Simulation summary

According to HSE06 at r2SCAN's lattice, the N_O–Si_Hf complex in HZO [Pc] (polar orthorhombic phase, Hf and Zr in alternate (001) planes, charge +2, at a 4-fold site of O, C1 symmetry, local vibrational mode: the 2nd highest of 4) (remark: its lab check passed, but had no case like this) has a harmonic vibrational frequency of 927 cm⁻¹.
At the r2SCAN+rVV10 level, the band of the Si-O stretch of OH bonded to Hf and Si (one mode per cell) at the reacting site after the step O-HfCl3* + glycol → O-HfCl2(OCH2CH2OH)* + HCl (earlier: HfCl4 binds at O-H and loses Cl as HCl) on hydroxylated α-cristobalite SiO2(101) (single silanols, 4.9 OH/nm²) (1.6 nm² surface cell) (remark: such values missed their lab check in r2SCAN+rVV10; the product may have lower forms) shows a harmonic frequency of 824 cm⁻¹.
According to PBEsol at r2SCAN's lattice, the F_O–H_i complex in romarchite (stannous oxide) (charge +2, C1 symmetry, local vibrational mode: the 3rd highest of 3, a bend or wag of H across its bond to O) has a harmonic mode frequency ω (72-site supercell, Brillouin zone sampled at one point) of 790 cm⁻¹.
According to rev-vdW-DF2, the band of the bend of OH bonded to two Zn (mixed with the twist of SiH2 bonded to two O; the higher in wavenumber of 2 such; one mode per cell) at the reacting site after the step O-H* + O-SiH2(NEt2)* → (O)2SiH2* + HNEt2 (earlier: SiH2(NEt2)2 binds at O-H and loses NEt2 as HNEt2) on amorphous InGaZnO4 with 6.9 OH/nm² (1.2 nm² surface cell) (remark: such values missed their lab check in r2SCAN+rVV10; one small patch, and a learned potential made the glass; the product may have lower forms) has a harmonic frequency of 759 cm⁻¹.